Computed values

A neutral Te vacancy in a sheet of HfSeTe (under +2% of biaxial strain in its plane, 36-atom cell) was studied in GGA-PBE (remark: doubtful), where its work function equals 4.61 eV.